Computed values

* Sr2BiInS5 (space group Cmc21): r2SCAN+rVV10 effective mass of electrons 0.33 mₑ
* Ag3CdCl6 (space group P21/c): DFT-r2SCAN Ag–Cl nearest-neighbor distance 2.55 Å, Cd–Cl nearest-neighbor distance 2.59 Å
* CeIrSiH (space group P4/nmm): DFT-r2SCAN Ir–Si nearest-neighbor distance 2.40 Å, Ce–H nearest-neighbor distance 2.41 Å
* Zr4RuBi2 (space group I4/mcm): DFT-r2SCAN Bi 6p orbital occupancy per atom 3.7, occupied Bi 6p band center relative to the Fermi level -2.82 eV
* CaMg6VO8 (space group P4/mmm): r2SCAN+U energy above hull (E_hull) 77 meV atom⁻¹, density 3.77 g cm⁻³
* UO2Br2 (space group Pnma): r2SCAN shifted to the HSE06 gap refractive index in the long-wavelength limit 2.14, high-frequency dielectric constant ε∞ 4.56, optical constant n at 589 nm 2.36, birefringence in the long-wavelength limit 0.332, refractive-index anisotropy at 589 nm 0.581, direct-transition absorption onset at α = 1 × 10⁴ cm⁻¹ 2.69 eV
* RbBeInF6 (space group P21/m): r2SCAN shifted to the HSE06 gap refractive index in the long-wavelength limit 1.48, high-frequency dielectric constant ε∞ 2.18, optical constant n at 589 nm 1.48, birefringence in the long-wavelength limit 0.014, refractive-index anisotropy at 589 nm 0.014, Vd 97
* NbSbF10 (space group P-1): r2SCAN+rVV10 elastic constant C24 -0.5 GPa, elastic constant C25 -3.4 GPa, elastic constant C26 0.1 GPa, elastic constant C34 1.3 GPa, elastic constant C35 2.1 GPa, elastic constant C36 1.1 GPa
* BiPoI (space group P3m1): r2SCAN+rVV10 mean atomic volume 39.2 Å³ per atom
* Li2PrNpO2Se2 (space group P4mm): DFT-HSE06 (remark: 4f levels left out) calculated energy band gap 2.13 eV
* NaSrFeH6 (space group F-43m): DFT-r2SCAN energy above hull (E_hull) 29 meV atom⁻¹, cohesive energy (E_coh) 2.75 eV/atom, density 2.93 g cm⁻³
* Nb3N (space group Pnma): DFT-r2SCAN Nb 4d PDOS at EF (states/eV/Nb atom) 0.35, N 2p PDOS at EF (states/eV/N atom) 0.032
* Mg3Pd4In (space group I4/mmm): DFT-r2SCAN elastic constant C11 179 GPa, elastic constant C12 49.2 GPa, elastic constant C13 107 GPa, elastic constant C33 125 GPa, elastic constant C44 65.4 GPa, elastic constant C66 6.5 GPa
* HgZr(AsO4)2 (space group C2/m): DFT-r2SCAN Hg 5d orbital occupancy per atom 9.7, occupied Hg 5d band centre relative to the VBM -4.81 eV, Zr 4d orbital occupancy per atom 1.7, occupied Zr 4d band centre relative to the VBM -3.52 eV, As 4s orbital occupancy per atom 0.5, occupied As 4s band centre relative to the VBM -8.57 eV
* Mg2Cu3P (space group P63/mmc): DFT-r2SCAN Cu–P nearest-neighbor distance 2.42 Å, Mg–Cu nearest-neighbor distance 2.80 Å
* FeBrCl2 (space group Imma): r2SCAN+U+rVV10 chlorine electric field gradient (Vzz) -9.58 ×10²¹ V/m², chlorine electric field gradient (EFG) asymmetry parameter 0.63, magnitude of e²qQ/h at the Cl site 18.9 MHz, highest nuclear quadrupole resonance frequency of chlorine 10.1 MHz
* RbLuCdSe3 (space group Cmcm): r2SCAN+rVV10 energy above hull (E_hull) 30 meV atom⁻¹, cohesive energy (E_coh) 4.00 eV/atom, density 5.89 g cm⁻³
* HfNb6Sn6 (space group P6/mmm): DFT-r2SCAN absorptive part of the interband relative permittivity at 3 eV 16, absorptive part of the interband relative permittivity at 5 eV 14
* Mn2Fe2Co2GaAl (space group P-4m2): DFT-r2SCAN wavelength of the reflectance dip 440 nm, reflectivity at the dip 39 %
* Sr3PbF8 (space group I4/mmm): DFT-r2SCAN effective mass of electrons 1.10 mₑ
* Ba3Au3Zn2 (space group Cmcm): DFT-r2SCAN absorption cross section per particle volume (C_abs/V) for a small sphere immersed in water, 400 to 700 nm 37 μm²/μm³, absorption cross section per particle volume (C_abs/V) for a small sphere immersed in water, 700 to 1350 nm 6.4 μm²/μm³
* KVP2S7 (space group C2): DFT-r2SCAN P–S nearest-neighbor distance 2.01 Å, V–S nearest-neighbor distance 2.42 Å, K–S nearest-neighbor distance 3.42 Å
* BeHI (space group Cmc21): r2SCAN with spin–orbit coupling energy separation of the spin-split valence bands 39 meV, SOC-induced conduction-band spin splitting 6 meV, spin-splitting strength α in the conduction band 0.21 eV Å
* PbSe2 (space group C2/m): r2SCAN+rVV10 formation enthalpy -0.35 eV/atom
* Rh2IrGa3 (space group P4/mmm): DFT-r2SCAN absorptive part of the interband relative permittivity at 3 eV 12, absorptive part of the interband relative permittivity at 5 eV 5.4
* ScAuZn11 (space group C2/m): DFT-r2SCAN absorptive part of the interband relative permittivity at 0.5 eV 90, absorptive part of the interband relative permittivity at 0.75 eV 56, absorptive part of the interband relative permittivity at 1 eV 42, absorptive part of the interband relative permittivity at 1.25 eV 30, absorptive part of the interband relative permittivity at 1.5 eV 28, absorptive part of the interband relative permittivity at 2 eV 23
* YNb2N4 (space group Cmcm): DFT-r2SCAN absorptive part of the interband relative permittivity at 3 eV 8.4, absorptive part of the interband relative permittivity at 5 eV 7.9
* CrTeS4 (space group P2/m): r2SCAN+rVV10 chromium electric field gradient (Vzz) 0.94 ×10²¹ V/m², chromium electric field gradient (EFG) asymmetry parameter 0.04, magnitude of e²qQ/h at the Cr site 3.42 MHz, highest nuclear quadrupole resonance frequency of chromium 1.71 MHz, tellurium electric field gradient (Vzz) -5.78 ×10²¹ V/m², tellurium electric field gradient (EFG) asymmetry parameter 0.79
* CsMo(AsO4)2 (space group P-1): r2SCAN+U effective mass of electrons 5.40 mₑ
* RbAuPuSe3 (space group Cmcm): r2SCAN+rVV10 absolute value of the spin moment μS at the Pu site (SOC included) 4.10 μB
* Mg3Zr2In3 (space group Pmmm): DFT-r2SCAN (remark: metallic, and in good metals electrons carry most of the heat) K/G 1.40, longitudinal speed of sound 5.03 km/s, shear-wave speed cs 3.04 km/s, average sound velocity 3.36 km/s, ΘD 361 K, lower limit of lattice thermal conductivity 0.80 W/m·K
* ZrTi4Ni2 (space group Cmmm): DFT-r2SCAN (remark: metallic, and in good metals electrons carry most of the heat) K/G 3.20, longitudinal speed of sound 5.74 km/s, shear-wave speed cs 2.69 km/s, average sound velocity 3.03 km/s, ΘD 356 K, lower limit of lattice thermal conductivity 0.96 W/m·K